Calculated properties

* Pt3Rh (P-6m2): PBEsol product of resistivity and electron mean free path in the ab plane 4.335 10⁻¹⁶ Ω m², ρ0 × λ (∥ c) 6.439 10⁻¹⁶ Ω m²
* BaZnGa2Mg (I-4m2): PBEsol product of resistivity and electron mean free path in the ab plane 16.88 10⁻¹⁶ Ω m², ρ0 × λ (∥ c) 13.77 10⁻¹⁶ Ω m², νH 0.224, isotropic aggregate VP 4.126 km s⁻¹, transverse sound velocity vt of the polycrystalline aggregate 2.462 km s⁻¹, θD from the mean sound velocity 285.4 K
* Ti3CuAl2 (P4/mmm): optPBE-vdW product of resistivity and electron mean free path in the ab plane 11.06 10⁻¹⁶ Ω m², ρ0 × λ (∥ c) 19.52 10⁻¹⁶ Ω m², νH 0.278, isotropic aggregate VP 6.510 km s⁻¹, transverse sound velocity vt of the polycrystalline aggregate 3.607 km s⁻¹, θD from the mean sound velocity 478.2 K
* nickel germanide (P4/nmm): r2SCAN product of resistivity and electron mean free path in the ab plane 14.61 10⁻¹⁶ Ω m², ρ0 × λ (∥ c) 11.32 10⁻¹⁶ Ω m²
* alpha-titanium (P6_3/mmc), uniaxial strain ε = +2% along [0001]: r2SCAN product of resistivity and electron mean free path in the ab plane 13.79 10⁻¹⁶ Ω m², ρ0 × λ (∥ c) 10.45 10⁻¹⁶ Ω m², E_strain 3.559 meV/atom, uniaxial stress σ (positive in tension) 3.143 GPa
* SrNi2B2N (I4/mmm): PBEsol product of resistivity and electron mean free path in the ab plane 8.847 10⁻¹⁶ Ω m², νH 0.316, isotropic aggregate VP 6.463 km s⁻¹, transverse sound velocity vt of the polycrystalline aggregate 3.350 km s⁻¹, θD from the mean sound velocity 502.2 K
* CaPdAgZn (R3m): r2SCAN product of resistivity and electron mean free path in the ab plane 10.10 10⁻¹⁶ Ω m², ρ0 × λ (∥ c) 18.13 10⁻¹⁶ Ω m²
* BaCaIrGa (R3m): PBEsol product of resistivity and electron mean free path in the ab plane 31.93 10⁻¹⁶ Ω m², ρ0 × λ (∥ c) 37.25 10⁻¹⁶ Ω m², νH 0.359, isotropic aggregate VP 2.519 km s⁻¹, transverse sound velocity vt of the polycrystalline aggregate 1.180 km s⁻¹, θD from the mean sound velocity 125.5 K
* Zr2TiSn (P4/mmm): r2SCAN product of resistivity and electron mean free path in the ab plane 14.40 10⁻¹⁶ Ω m², ρ0 × λ (∥ c) 12.47 10⁻¹⁶ Ω m²
* Li2Cu (I4/mmm): PBEsol product of resistivity and electron mean free path in the ab plane 7.400 10⁻¹⁶ Ω m², ρ0 × λ (∥ c) 10.79 10⁻¹⁶ Ω m²
* Sr3CaGa2 (P4/mmm): PBEsol product of resistivity and electron mean free path in the ab plane 18.54 10⁻¹⁶ Ω m², ρ0 × λ (∥ c) 29.89 10⁻¹⁶ Ω m², νH 0.215, isotropic aggregate VP 3.515 km s⁻¹, transverse sound velocity vt of the polycrystalline aggregate 2.117 km s⁻¹, θD from the mean sound velocity 215.7 K
* HfAgGa (P-6m2), on the lattice of HfAgSi: r2SCAN product of resistivity and electron mean free path in the ab plane 15.50 10⁻¹⁶ Ω m², ρ0 × λ (∥ c) 9.976 10⁻¹⁶ Ω m²
* Au (Fm-3m), -3% biaxial strain in the (111) plane: PBEsol product of resistivity and electron mean free path in the ab plane 8.131 10⁻¹⁶ Ω m², ρ0 × λ (∥ c) 8.534 10⁻¹⁶ Ω m², half-trace of the in-plane stress tensor (compression negative) -8.083 GPa
* TiPtGe (P-6m2): LDA product of resistivity and electron mean free path in the ab plane 27.65 10⁻¹⁶ Ω m², ρ0 × λ (∥ c) 13.15 10⁻¹⁶ Ω m²
* fcc palladium, under biaxial strain of +0.75% in the (111) plane: PBEsol product of resistivity and electron mean free path in the ab plane 4.181 10⁻¹⁶ Ω m², ρ0 × λ (∥ c) 3.723 10⁻¹⁶ Ω m², E_strain 1.511 meV/atom, half-trace of the in-plane stress tensor (compression negative) 2.165 GPa
* TiCd2Sn (P4/mmm): r2SCAN product of resistivity and electron mean free path in the ab plane 16.77 10⁻¹⁶ Ω m², ρ0 × λ (∥ c) 20.06 10⁻¹⁶ Ω m²
* TiCoAl2 (P4/mmm): r2SCAN product of resistivity and electron mean free path in the ab plane 10.06 10⁻¹⁶ Ω m², ρ0 × λ (∥ c) 10.61 10⁻¹⁶ Ω m²
* HfRu2Si2 (I4/mmm): PBEsol product of resistivity and electron mean free path in the ab plane 15.73 10⁻¹⁶ Ω m², ρ0 × λ (∥ c) 10.19 10⁻¹⁶ Ω m², νH 0.325, isotropic aggregate VP 5.797 km s⁻¹, transverse sound velocity vt of the polycrystalline aggregate 2.954 km s⁻¹, θD from the mean sound velocity 398.2 K
* CaTiB4 (P6/mmm): PBEsol product of resistivity and electron mean free path in the ab plane 10.48 10⁻¹⁶ Ω m², ρ0 × λ (∥ c) 18.42 10⁻¹⁶ Ω m², νH 0.131, isotropic aggregate VP 10.70 km s⁻¹, transverse sound velocity vt of the polycrystalline aggregate 6.976 km s⁻¹, θD from the mean sound velocity 1057 K
* LaRu2GeSi (I4mm): PBEsol product of resistivity and electron mean free path in the ab plane 24.00 10⁻¹⁶ Ω m², ρ0 × λ (∥ c) 9.283 10⁻¹⁶ Ω m², νH 0.274, isotropic aggregate VP 5.281 km s⁻¹, transverse sound velocity vt of the polycrystalline aggregate 2.945 km s⁻¹, θD from the mean sound velocity 373.8 K
* NbGe (P6_3/mmc), at the lattice parameters of HfGe: r2SCAN product of resistivity and electron mean free path in the ab plane 9.662 10⁻¹⁶ Ω m², ρ0 × λ (∥ c) 6.233 10⁻¹⁶ Ω m²
* HfCuZn (P-6m2): r2SCAN product of resistivity and electron mean free path in the ab plane 11.85 10⁻¹⁶ Ω m², ρ0 × λ (∥ c) 5.456 10⁻¹⁶ Ω m²
* WIr2In (P4/mmm): r2SCAN product of resistivity and electron mean free path in the ab plane 9.205 10⁻¹⁶ Ω m², ρ0 × λ (∥ c) 9.193 10⁻¹⁶ Ω m²
* vanadium (P6/mmm): r2SCAN product of resistivity and electron mean free path in the ab plane 7.539 10⁻¹⁶ Ω m², ρ0 × λ (∥ c) 4.099 10⁻¹⁶ Ω m²
* niobium nitride (R3m): r2SCAN product of resistivity and electron mean free path in the ab plane 12.61 10⁻¹⁶ Ω m², ρ0 × λ (∥ c) 32.38 10⁻¹⁶ Ω m²
* YAuCu (I4mm): r2SCAN product of resistivity and electron mean free path in the ab plane 15.46 10⁻¹⁶ Ω m², ρ0 × λ (∥ c) 15.18 10⁻¹⁶ Ω m²
* Zr2HfC2N (P-3m1): PBEsol product of resistivity and electron mean free path in the ab plane 13.44 10⁻¹⁶ Ω m², ρ0 × λ (∥ c) 21.21 10⁻¹⁶ Ω m², νH 0.197, isotropic aggregate VP 7.495 km s⁻¹, transverse sound velocity vt of the polycrystalline aggregate 4.603 km s⁻¹, θD from the mean sound velocity 655.7 K
* Sr3CdIn2 (P4/mmm): PBEsol product of resistivity and electron mean free path in the ab plane 14.82 10⁻¹⁶ Ω m², ρ0 × λ (∥ c) 17.44 10⁻¹⁶ Ω m², νH 0.234, isotropic aggregate VP 3.276 km s⁻¹, transverse sound velocity vt of the polycrystalline aggregate 1.929 km s⁻¹, θD from the mean sound velocity 200.6 K
* PdCuGa2 (P4/mmm): PBEsol product of resistivity and electron mean free path in the ab plane 10.50 10⁻¹⁶ Ω m², ρ0 × λ (∥ c) 10.33 10⁻¹⁶ Ω m²
* Ta2MoLi (P4/mmm), at the lattice parameters of Ta2MoZn: r2SCAN product of resistivity and electron mean free path in the ab plane 8.063 10⁻¹⁶ Ω m², ρ0 × λ (∥ c) 10.80 10⁻¹⁶ Ω m²
* Cu2AsTe (P-6m2): r2SCAN product of resistivity and electron mean free path in the ab plane 9.802 10⁻¹⁶ Ω m², ρ0 × λ (∥ c) 7.036 10⁻¹⁶ Ω m²
* lithium (Im-3m), uniaxial strain ε = +2.4% along [001]: PBEsol product of resistivity and electron mean free path in the ab plane 9.390 10⁻¹⁶ Ω m², ρ0 × λ (∥ c) 9.424 10⁻¹⁶ Ω m², E_strain -0.124 meV/atom, uniaxial stress σ (positive in tension) -0.025 GPa